Relaxed structures from a DFT study of interstitial Na at the intrinsic stacking fault on (111) in ZnS (F-43m)

They can include metastable forms and reference structures, such as a clean host or a free molecule. Learned potentials proposed many of the starting structures, and made any amorphous part.

A guest at one site (NaS96Zn96, charge +1), relaxed in r2SCAN:
193
Lattice="11.4345 -6.6017 0 0 13.2034 0 0 0 24.9151" pbc="T T T"
Zn 5.717 -3.3 0.003
Zn 9.528 -3.283 0.003
Zn 3.826 -0.008 0.003
Zn 7.622 0.001 0.006
Zn 1.906 3.318 0.003
Zn 5.717 3.301 0.003
Zn 9.514 3.293 0.003
Zn -0.001 6.602 0.003
Zn 3.811 6.602 0.006
Zn 7.608 6.594 0.003
Zn 1.919 9.894 0.003
Zn 0 0.001 0.246
S 5.717 -3.3 2.326
S 9.527 -3.3 2.327
S 3.812 0.001 2.327
S 7.622 0.001 2.328
S 1.906 3.302 2.327
S 5.717 3.301 2.327
S 9.528 3.3 2.327
S -0.001 6.602 2.326
S 3.811 6.602 2.329
S 7.621 6.603 2.327
S 1.905 9.902 2.327
S -0.001 0.001 2.475
Zn 7.62 -4.399 3.116
Zn 5.72 -1.102 3.115
Zn 9.528 -1.096 3.115
Zn 3.814 2.203 3.116
Zn 7.619 2.199 3.115
Zn 1.905 5.506 3.115
Zn 5.713 5.5 3.115
Zn -0.001 8.8 3.116
Zn 3.814 8.801 3.115
Zn 1.948 -1.124 3.154
Zn -0.001 2.251 3.154
Zn 9.485 5.477 3.154
S 7.622 -4.4 5.44
S 5.718 -1.101 5.439
S 9.528 -1.098 5.439
S 3.811 2.201 5.44
S 7.621 2.201 5.439
S 1.905 5.503 5.439
S 5.716 5.501 5.439
S -0.001 8.803 5.44
S 3.812 8.803 5.439
S 1.914 -1.104 5.467
S -0.001 2.211 5.467
S 9.52 5.497 5.467
Zn 9.523 -5.498 6.23
Zn 3.822 -2.206 6.234
Zn 7.624 -2.199 6.221
Zn 1.91 1.104 6.23
Zn 5.717 1.099 6.221
Zn 9.527 1.102 6.221
Zn -0.001 4.415 6.234
Zn 3.81 4.403 6.221
Zn 7.611 4.395 6.234
Zn 1.906 7.703 6.221
Zn 5.717 7.701 6.221
Zn -0.001 10.998 6.23
S 7.623 -2.2 8.549
S 5.717 1.1 8.549
S 9.528 1.101 8.549
S 3.81 4.402 8.549
S 1.906 7.703 8.549
S 5.717 7.702 8.549
S 9.527 -5.5 8.556
S 3.815 -2.202 8.558
S 1.906 1.101 8.556
S -0.001 4.406 8.559
S 7.619 4.4 8.559
S -0.001 11.002 8.556
Zn 5.721 -3.303 9.333
Zn 9.527 -3.299 9.332
Zn -0.001 0.001 9.332
Zn 3.813 0.001 9.332
Zn 7.622 0.001 9.329
Zn 1.906 3.303 9.332
Zn 5.712 3.299 9.334
Zn 9.527 3.3 9.332
Zn -0.001 6.607 9.333
Zn 3.811 6.602 9.329
Zn 7.621 6.602 9.331
Zn 1.906 9.902 9.331
S 5.718 -3.301 11.669
S 9.527 -3.3 11.667
S -0.001 0.001 11.669
S 3.812 0.002 11.667
S 7.622 0.001 11.666
S 1.906 3.301 11.667
S 5.715 3.301 11.669
S 9.529 3.3 11.667
S -0.001 6.604 11.669
S 3.811 6.602 11.666
S 7.622 6.603 11.667
S 1.904 9.902 11.667
Zn 9.528 -5.501 12.442
Zn 3.81 -2.2 12.437
Zn 7.623 -2.199 12.444
Zn 1.905 1.101 12.442
Zn 5.717 1.1 12.444
Zn 9.527 1.101 12.444
Zn -0.001 4.401 12.437
Zn 3.81 4.403 12.444
Zn 7.623 4.402 12.437
Zn 1.906 7.702 12.444
Zn 5.716 7.702 12.444
Zn -0.001 11.003 12.442
S 9.528 -5.501 14.784
S 3.806 -2.197 14.778
S 7.622 -2.199 14.786
S 1.905 1.101 14.784
S 5.717 1.101 14.786
S 9.528 1.1 14.786
S -0.001 4.396 14.778
S 3.811 4.402 14.786
S 7.627 4.404 14.778
S 1.906 7.702 14.786
S 5.716 7.702 14.786
S -0.001 11.003 14.784
Zn 5.71 -3.297 15.539
Zn 9.529 -3.3 15.547
Zn -0.001 0 15.546
Zn 3.811 0 15.547
Zn 1.905 3.301 15.547
Zn 5.723 3.305 15.539
Zn 9.528 3.302 15.547
Zn -0.001 6.595 15.539
Zn 7.623 6.602 15.547
Zn 1.905 9.903 15.547
Zn 7.622 0 15.553
Zn 3.811 6.602 15.553
S 5.696 -3.288 17.879
S 9.528 -3.303 17.892
S -0.001 0 17.892
S 3.809 0.002 17.892
S 7.622 0 17.896
S 1.906 3.299 17.892
S 5.738 3.313 17.879
S 9.531 3.302 17.891
S -0.001 6.578 17.879
S 3.811 6.602 17.896
S 7.625 6.604 17.892
S 1.903 9.904 17.892
Zn 7.602 -4.389 18.604
Zn 1.904 -1.099 18.649
Zn -0.001 2.199 18.649
Zn 3.832 2.213 18.604
Zn 9.53 5.503 18.649
Zn -0.001 8.779 18.604
Zn 5.716 -1.094 18.661
Zn 9.523 -1.103 18.661
Zn 7.628 2.199 18.661
Zn 1.91 5.498 18.661
Zn 5.717 5.508 18.661
Zn 3.805 8.8 18.661
S 7.504 -4.332 20.955
S 1.9 -1.097 21.008
S 5.697 -1.081 21.004
S 9.522 -1.126 21.004
S -0.001 2.195 21.008
S 7.648 2.208 21.004
S 3.929 2.269 20.956
S 1.912 5.476 21.004
S 5.736 5.521 21.004
S 9.533 5.505 21.008
S -0.001 8.666 20.956
S 3.785 8.81 21.004
Zn 9.324 -5.383 21.705
Zn 2.109 1.219 21.705
Zn 0 10.768 21.705
Zn 3.815 -2.203 21.799
Zn 7.597 -2.154 21.803
Zn 5.769 1.1 21.802
Zn 9.501 1.056 21.802
Zn -0.001 4.407 21.799
Zn 3.837 4.448 21.802
Zn 7.618 4.399 21.799
Zn 1.932 7.657 21.802
Zn 5.664 7.702 21.803
Na -0.001 0.001 22.574
S 9.527 -5.5 24.125
S 3.811 -2.2 24.126
S 7.62 -2.199 24.127
S 1.906 1.101 24.125
S 5.719 1.103 24.127
S 9.529 1.098 24.127
S -0.001 4.402 24.126
S 3.814 4.403 24.127
S 7.622 4.402 24.126
S 1.905 7.7 24.127
S 5.715 7.704 24.127
S -0.001 11.002 24.125

A guest at one site (NaS96Zn96, charge +1), relaxed in r2SCAN:
193
Lattice="11.4345 -6.6017 0 0 13.2034 0 0 0 24.9151" pbc="T T T"
Zn 5.731 -3.301 0.006
Zn 9.521 -3.313 0.006
Zn 7.714 -0.053 0.038
Zn 9.536 3.288 0.006
Zn 11.343 6.549 0.038
Zn 0.007 6.614 0.006
Zn 7.616 6.614 0.006
Zn 3.811 6.707 0.038
Zn 1.891 9.902 0.006
Zn 3.811 -0.109 0.076
Zn 1.811 3.355 0.076
Zn 5.811 3.355 0.076
S 5.718 -3.3 2.329
S 9.529 -3.303 2.329
S 7.634 -0.006 2.348
S 9.528 3.299 2.329
S 0.001 6.602 2.329
S 3.811 6.614 2.348
S 7.621 6.602 2.329
S 11.423 6.595 2.348
S 1.904 9.904 2.329
S 3.811 -0.006 2.365
S 1.9 3.304 2.365
S 5.722 3.304 2.365
Zn 7.623 -4.401 3.119
Zn 11.418 -4.408 3.133
Zn 5.731 -1.111 3.133
Zn 9.541 -1.107 3.129
Zn 3.811 2.2 3.133
Zn 7.639 2.194 3.132
Zn 1.903 5.519 3.133
Zn 5.72 5.519 3.133
Zn 9.516 5.494 3.129
Zn 0 8.802 3.119
Zn 3.811 8.816 3.129
Zn 1.891 12.092 3.133
S 7.623 -4.401 5.442
S 9.532 -1.103 5.449
S 9.524 5.499 5.449
S 0 8.802 5.442
S 3.811 8.807 5.449
S 11.432 -4.403 5.451
S 5.719 -1.101 5.451
S 3.811 2.201 5.451
S 7.625 2.199 5.451
S 1.906 5.504 5.451
S 5.716 5.504 5.451
S 1.903 12.102 5.451
Zn 3.811 -2.199 6.231
Zn 7.626 -2.203 6.228
Zn 1.903 1.099 6.23
Zn 5.719 1.099 6.23
Zn 9.532 1.099 6.228
Zn 0.001 4.4 6.231
Zn 3.811 4.403 6.23
Zn 7.621 4.4 6.231
Zn 11.431 4.399 6.228
Zn 1.905 7.706 6.228
Zn 5.717 7.706 6.228
Zn 9.525 7.7 6.228
S 9.528 -5.502 8.553
S 3.811 -2.2 8.555
S 7.623 -2.201 8.553
S 1.905 1.1 8.554
S 5.717 1.1 8.554
S 9.529 1.1 8.553
S 0 4.401 8.555
S 3.811 4.401 8.554
S 7.622 4.401 8.555
S 1.905 7.703 8.553
S 5.717 7.703 8.553
S -0.001 11.002 8.553
Zn 5.718 -3.301 9.333
Zn 9.528 -3.302 9.333
Zn 3.811 0 9.334
Zn 7.624 -0.001 9.332
Zn 1.906 3.301 9.334
Zn 5.717 3.301 9.334
Zn 9.529 3.3 9.333
Zn 0 6.602 9.333
Zn 3.811 6.603 9.332
Zn 7.622 6.602 9.333
Zn 11.433 6.601 9.332
Zn 1.905 9.903 9.333
S 5.718 -3.302 11.667
S 9.527 -3.301 11.667
S -0.001 -0.001 11.667
S 3.811 -0.001 11.668
S 7.623 0 11.667
S 1.905 3.301 11.668
S 5.717 3.301 11.668
S 9.53 3.3 11.667
S -0.001 6.603 11.667
S 3.811 6.602 11.667
S 7.623 6.603 11.667
S 1.905 9.901 11.667
Zn 9.529 -5.501 12.443
Zn 7.622 -2.2 12.443
Zn 11.432 -2.199 12.439
Zn 1.904 1.1 12.441
Zn 5.718 1.1 12.441
Zn 9.528 1.101 12.443
Zn 3.811 4.402 12.441
Zn 7.625 4.402 12.439
Zn 1.905 7.701 12.443
Zn 5.717 7.701 12.443
Zn 0 11.003 12.443
Zn 3.811 11 12.439
S 9.53 -5.499 14.783
S 7.62 -2.2 14.783
S 11.428 -2.197 14.778
S 1.905 1.1 14.781
S 5.717 1.1 14.781
S 9.526 1.102 14.783
S 3.811 4.402 14.781
S 7.629 4.405 14.778
S 1.905 7.699 14.783
S 5.717 7.699 14.783
S 0.002 11.004 14.783
S 3.811 10.996 14.778
Zn 9.525 -3.299 15.547
Zn 0 0 15.548
Zn 3.811 -0.008 15.532
Zn 7.623 0 15.548
Zn 11.431 0.002 15.547
Zn 1.898 3.305 15.533
Zn 5.724 3.305 15.532
Zn 9.531 3.303 15.547
Zn 3.811 6.602 15.548
Zn 7.626 6.604 15.547
Zn 1.905 9.899 15.547
Zn 5.717 9.899 15.547
S 9.522 -3.296 17.888
S 0 0 17.891
S 3.811 -0.015 17.875
S 7.622 0 17.891
S 11.427 0.003 17.888
S 1.892 3.309 17.875
S 5.73 3.309 17.875
S 9.534 3.305 17.888
S 3.811 6.601 17.891
S 7.629 6.605 17.888
S 1.906 9.895 17.888
S 5.716 9.895 17.888
Zn 3.811 2.201 18.544
Zn 11.424 -4.4 18.64
Zn 5.721 -1.11 18.641
Zn 7.633 2.202 18.64
Zn 1.899 5.51 18.64
Zn 5.723 5.51 18.64
Zn 1.901 12.094 18.64
Zn 7.622 -4.401 18.658
Zn 9.527 -1.1 18.659
Zn 9.529 5.502 18.659
Zn -0.001 8.802 18.658
Zn 3.811 8.801 18.659
S 3.811 2.2 20.899
S 7.623 -4.401 21
S 11.403 -4.389 20.99
S 5.721 -1.134 20.99
S 9.526 -1.099 21.002
S 7.653 2.213 20.99
S 1.879 5.521 20.99
S 5.743 5.522 20.99
S 9.531 5.503 21.002
S 0 8.802 21.001
S 3.811 8.799 21.002
S 1.901 12.07 20.99
Zn 1.808 1.044 21.702
Zn 5.814 1.044 21.703
Zn 3.811 4.513 21.703
Zn 7.638 -2.213 21.784
Zn 11.424 -2.195 21.781
Zn 9.546 1.093 21.784
Zn 7.633 4.407 21.781
Zn 11.419 4.389 21.784
Zn 1.903 7.72 21.784
Zn 5.719 7.721 21.784
Zn 9.511 7.695 21.784
Zn 3.811 10.991 21.781
Na 3.811 2.201 23.341
S 7.63 -2.214 24.12
S 11.407 -2.185 24.118
S 9.544 1.1 24.12
S 7.65 4.417 24.117
S 11.427 4.388 24.12
S 1.898 7.715 24.12
S 5.725 7.715 24.12
S 9.513 7.702 24.12
S 3.811 10.972 24.117
S 1.82 1.051 24.16
S 5.803 1.051 24.16
S 3.811 4.5 24.16

A guest at one site (NaS96Zn96, charge +1), relaxed in r2SCAN:
193
Lattice="11.4345 -6.6017 0 0 13.2034 0 0 0 24.9151" pbc="T T T"
S 9.534 -3.305 2.323
S 0.004 -0.002 2.323
S 3.811 -0.001 2.316
S 7.628 -0.003 2.325
S 1.909 3.297 2.323
S 5.721 3.297 2.325
S 9.533 3.299 2.325
S 0.004 6.593 2.316
S 3.815 6.598 2.325
S 7.632 6.601 2.316
S 1.91 9.9 2.325
S 5.722 9.898 2.325
Zn 7.629 -4.406 3.087
Zn 1.91 -1.101 3.087
Zn 5.716 -1.1 3.076
Zn 9.535 -1.105 3.087
Zn 0.004 2.197 3.088
Zn 3.814 2.196 3.087
Zn 7.627 2.197 3.09
Zn 1.908 5.497 3.087
Zn 5.727 5.501 3.076
Zn 9.533 5.501 3.087
Zn 0.004 8.792 3.076
Zn 3.816 8.799 3.09
S 7.633 -4.405 5.434
S 1.907 -1.099 5.434
S 5.702 -1.092 5.417
S 9.536 -1.108 5.434
S 0.004 2.197 5.436
S 3.81 2.197 5.434
S 7.627 2.197 5.434
S 1.907 5.493 5.434
S 5.741 5.509 5.417
S 9.536 5.503 5.434
S 0.004 8.777 5.417
S 3.816 8.799 5.434
Zn 7.608 -2.193 6.146
Zn 3.835 4.409 6.146
Zn 0.004 10.978 6.146
Zn 9.537 -5.502 6.202
Zn 1.906 1.1 6.201
Zn 5.72 1.103 6.198
Zn 9.529 1.093 6.198
Zn 0.004 4.393 6.202
Zn 7.633 4.396 6.198
Zn 1.914 7.695 6.198
Zn 5.723 7.704 6.198
Zn 3.81 10.998 6.198
S 7.521 -2.143 8.495
S 5.701 1.115 8.541
S 9.528 1.07 8.541
S 7.653 4.407 8.541
S 3.922 4.459 8.495
S 1.915 7.672 8.541
S 5.742 7.717 8.541
S 0.004 10.877 8.495
S 3.79 11.009 8.541
S 9.553 -5.493 8.567
S 1.89 1.109 8.567
S 0.004 4.374 8.567
Zn 9.349 -3.198 9.25
Zn 2.094 3.404 9.25
Zn 0.004 12.988 9.25
Zn 3.812 -0.001 9.336
Zn 7.601 0.037 9.337
Zn 5.769 3.3 9.337
Zn 9.511 3.255 9.337
Zn 0.004 6.594 9.336
Zn 3.842 6.638 9.337
Zn 7.631 6.601 9.336
Zn 1.932 9.857 9.337
Zn 5.674 9.902 9.337
Na 0.004 2.197 10.364
S 9.491 -3.28 11.669
S 3.828 -0.01 11.671
S 7.623 0.005 11.669
S 1.952 3.322 11.669
S 5.731 3.297 11.669
S 9.528 3.29 11.669
S 0.004 6.613 11.671
S 3.82 6.606 11.669
S 7.615 6.591 11.671
S 1.915 9.892 11.669
S 5.713 9.899 11.669
S 0.004 13.151 11.669
Zn 7.574 -2.173 12.488
Zn 1.955 1.071 12.499
Zn 5.724 1.103 12.474
Zn 9.526 1.096 12.474
Zn 3.87 4.429 12.488
Zn 7.631 4.393 12.474
Zn 0.004 4.45 12.499
Zn 1.917 7.698 12.474
Zn 5.719 7.705 12.474
Zn 9.488 7.672 12.499
Zn 0.004 10.937 12.488
Zn 3.812 10.994 12.474
S 9.533 -5.504 14.805
S 7.621 -2.2 14.804
S 1.91 1.097 14.805
S 5.72 1.099 14.799
S 9.532 1.095 14.799
S 0.004 4.398 14.805
S 3.822 4.401 14.804
S 7.63 4.398 14.799
S 1.911 7.696 14.799
S 5.723 7.701 14.799
S 0.004 10.993 14.804
S 3.813 11 14.799
Zn 9.526 -3.3 15.588
Zn 3.822 -0.007 15.591
Zn 7.625 0.002 15.591
Zn 1.917 3.302 15.588
Zn 5.727 3.297 15.591
Zn 9.53 3.293 15.591
Zn 0.004 6.606 15.591
Zn 3.818 6.604 15.591
Zn 7.621 6.595 15.591
Zn 1.913 9.895 15.591
Zn 5.716 9.899 15.591
Zn 0.004 13.192 15.588
S 5.72 -3.303 17.913
S 9.532 -3.303 17.909
S 3.815 -0.003 17.913
S 7.626 -0.003 17.913
S 1.911 3.298 17.909
S 5.723 3.298 17.913
S 9.533 3.297 17.913
S 0.004 6.598 17.912
S 3.817 6.599 17.913
S 7.628 6.599 17.912
S 1.91 9.898 17.913
S 0.004 13.199 17.909
Zn 7.626 -4.404 18.693
Zn 5.721 -1.103 18.695
Zn 9.532 -1.103 18.693
Zn 0.004 2.197 18.689
Zn 3.817 2.198 18.693
Zn 7.627 2.197 18.695
Zn 1.911 5.499 18.693
Zn 5.722 5.498 18.695
Zn 9.533 5.497 18.693
Zn 0.004 8.799 18.695
Zn 3.816 8.799 18.695
Zn 1.91 12.099 18.693
S 7.627 -4.404 21.021
S 5.721 -1.103 21.022
S 9.532 -1.104 21.021
S 0.004 2.197 21.016
S 3.816 2.198 21.021
S 7.627 2.197 21.022
S 1.91 5.498 21.021
S 5.722 5.498 21.022
S 9.533 5.498 21.021
S 0.004 8.799 21.022
S 3.816 8.799 21.022
S 1.909 12.1 21.021
Zn 9.534 -5.504 21.794
Zn 3.815 -2.204 21.797
Zn 7.627 -2.204 21.797
Zn 1.909 1.098 21.794
Zn 5.721 1.097 21.797
Zn 9.533 1.097 21.797
Zn 0.004 4.397 21.794
Zn 3.816 4.398 21.797
Zn 7.627 4.398 21.797
Zn 1.91 7.699 21.797
Zn 5.721 7.699 21.797
Zn 0.004 10.999 21.797
S 9.534 -5.504 24.127
S 3.816 -2.204 24.13
S 7.627 -2.204 24.131
S 1.908 1.098 24.127
S 5.722 1.097 24.13
S 9.533 1.098 24.13
S 0.004 4.396 24.127
S 3.816 4.398 24.131
S 7.627 4.398 24.13
S 1.91 7.699 24.13
S 5.721 7.699 24.13
S 0.004 11 24.131
Zn 9.533 -3.304 24.899
Zn 0.004 -0.003 24.899
Zn 3.814 -0.002 24.894
Zn 7.628 -0.003 24.901
Zn 1.91 3.297 24.899
Zn 5.721 3.297 24.901
Zn 9.532 3.298 24.901
Zn 0.004 6.596 24.894
Zn 3.815 6.599 24.901
Zn 7.629 6.6 24.894
Zn 1.91 9.9 24.901
Zn 5.722 9.899 24.901

A guest at one site (NaS96Zn96, charge +1), relaxed in r2SCAN:
193
Lattice="11.4345 -6.6017 0 0 13.2034 0 0 0 24.9151" pbc="T T T"
Zn 9.476 -3.301 0.001
Zn 7.627 -0.003 -0.002
Zn 11.408 0.045 0.001
Zn 9.581 3.3 0.001
Zn 3.811 6.606 -0.002
Zn 7.649 6.647 0.001
Zn 1.879 9.857 0.001
Zn 5.744 9.857 0.001
Na 3.812 2.2 0.773
S 9.526 -3.299 2.326
S 0 0 2.325
S 3.812 -0.002 2.324
S 7.623 0 2.325
S 11.432 0.001 2.325
S 1.904 3.301 2.324
S 5.718 3.302 2.324
S 9.531 3.303 2.325
S 3.811 6.602 2.325
S 7.626 6.603 2.325
S 1.906 9.9 2.325
S 5.717 9.9 2.326
Zn 7.623 -4.401 3.12
Zn 11.419 -4.409 3.117
Zn 5.732 -1.109 3.117
Zn 9.529 -1.1 3.117
Zn 7.638 2.192 3.117
Zn 1.905 5.518 3.117
Zn 5.718 5.519 3.117
Zn 9.528 5.501 3.117
Zn 0 8.802 3.119
Zn 3.811 8.803 3.117
Zn 1.891 12.095 3.117
Zn 3.811 2.201 3.361
S 7.623 -4.401 5.442
S 11.433 -4.4 5.441
S 5.717 -1.102 5.441
S 9.528 -1.1 5.44
S 7.624 2.201 5.441
S 1.904 5.502 5.441
S 5.718 5.502 5.441
S 9.529 5.502 5.44
S 0 8.802 5.442
S 3.811 8.802 5.44
S 1.905 12.102 5.441
S 3.812 2.201 5.589
Zn 7.626 -2.203 6.229
Zn 11.432 -2.199 6.23
Zn 9.532 1.098 6.229
Zn 7.625 4.403 6.23
Zn 11.431 4.399 6.228
Zn 1.905 7.706 6.229
Zn 5.717 7.707 6.229
Zn 9.525 7.7 6.229
Zn 3.811 11 6.23
Zn 1.864 1.076 6.268
Zn 5.759 1.076 6.267
Zn 3.811 4.451 6.268
S 3.811 -2.201 8.553
S 7.624 -2.201 8.553
S 1.897 1.096 8.58
S 5.725 1.096 8.58
S 9.53 1.099 8.553
S 0 4.401 8.553
S 3.811 4.411 8.581
S 7.623 4.401 8.553
S 11.433 4.401 8.553
S 1.906 7.704 8.553
S 5.717 7.704 8.553
S 9.527 7.701 8.553
Zn 5.718 -3.3 9.34
Zn 9.529 -3.303 9.34
Zn 3.811 -0.005 9.348
Zn 1.901 3.304 9.348
Zn 5.722 3.304 9.348
Zn 9.528 3.299 9.34
Zn 0.001 6.603 9.34
Zn 7.621 6.603 9.34
Zn 1.904 9.904 9.34
Zn 7.634 -0.006 9.352
Zn 3.811 6.615 9.352
Zn 11.423 6.595 9.352
S 5.717 -3.3 11.672
S 9.529 -3.301 11.672
S 3.811 -0.001 11.678
S 7.626 -0.002 11.68
S 1.904 3.302 11.678
S 5.718 3.302 11.678
S 9.528 3.3 11.672
S 0.001 6.602 11.672
S 3.811 6.605 11.68
S 7.622 6.602 11.671
S 11.431 6.6 11.68
S 1.905 9.903 11.672
Zn 9.525 -5.501 12.456
Zn 7.624 -2.203 12.456
Zn 11.432 -2.199 12.456
Zn 1.905 1.1 12.455
Zn 5.718 1.1 12.455
Zn 9.531 1.101 12.456
Zn 3.811 4.402 12.455
Zn 7.625 4.402 12.456
Zn 1.903 7.704 12.456
Zn 5.719 7.704 12.455
Zn -0.001 11 12.455
Zn 3.811 11.001 12.456
S 9.527 -5.501 14.791
S 7.623 -2.202 14.791
S 11.433 -2.2 14.792
S 1.906 1.101 14.79
S 5.716 1.101 14.79
S 9.529 1.101 14.791
S 3.811 4.4 14.79
S 7.624 4.402 14.792
S 1.904 7.703 14.791
S 5.718 7.703 14.791
S 0 11.002 14.791
S 3.811 11.002 14.792
Zn 5.717 -3.301 15.562
Zn 9.528 -3.301 15.562
Zn 0 0 15.555
Zn 3.811 -0.001 15.559
Zn 7.622 0.001 15.555
Zn 1.905 3.301 15.559
Zn 5.717 3.301 15.559
Zn 9.529 3.3 15.562
Zn 0 6.602 15.562
Zn 3.811 6.601 15.555
Zn 7.622 6.602 15.562
Zn 1.905 9.903 15.562
S 5.717 -3.302 17.9
S 9.528 -3.301 17.9
S 0.004 0.002 17.892
S 3.811 0 17.898
S 7.618 0.002 17.892
S 1.906 3.301 17.897
S 5.717 3.301 17.897
S 9.529 3.301 17.9
S -0.001 6.602 17.9
S 3.811 6.596 17.892
S 7.623 6.602 17.9
S 1.905 9.902 17.9
Zn 7.623 -4.401 18.666
Zn 1.906 -1.1 18.659
Zn 5.717 -1.1 18.659
Zn 9.522 -1.097 18.652
Zn 0 2.2 18.659
Zn 3.811 2.2 18.658
Zn 7.622 2.2 18.659
Zn 1.906 5.501 18.659
Zn 5.717 5.501 18.659
Zn 9.535 5.505 18.652
Zn 0 8.802 18.666
Zn 3.811 8.795 18.652
S 7.623 -4.401 21.01
S 1.908 -1.1 21.005
S 5.714 -1.1 21.005
S 9.507 -1.088 20.992
S 0.002 2.203 21.005
S 3.811 2.2 21.005
S 7.621 2.203 21.005
S 1.905 5.498 21.005
S 5.718 5.498 21.005
S 9.55 5.514 20.992
S 0 8.802 21.01
S 3.811 8.777 20.992
Zn 11.413 -2.189 21.719
Zn 7.644 4.413 21.718
Zn 3.811 10.979 21.718
Zn 9.529 -5.495 21.774
Zn 7.617 -2.203 21.775
Zn 1.907 1.101 21.762
Zn 5.715 1.101 21.762
Zn 9.528 1.106 21.774
Zn 3.811 4.399 21.763
Zn 1.9 7.698 21.775
Zn 5.722 7.698 21.775
Zn 0.006 11 21.775
S 9.548 -5.482 24.118
S 7.597 -2.194 24.118
S 11.316 -2.133 24.069
S 1.911 1.103 24.122
S 5.712 1.103 24.121
S 9.509 1.119 24.118
S 3.811 4.395 24.122
S 7.741 4.469 24.069
S 1.899 7.675 24.118
S 5.724 7.675 24.118
S 3.812 10.865 24.069
S 0.026 11.01 24.118
Zn 3.812 -0.236 24.819
Zn 1.702 3.418 24.819
Zn 5.92 3.418 24.819
Zn 11.43 6.599 24.913
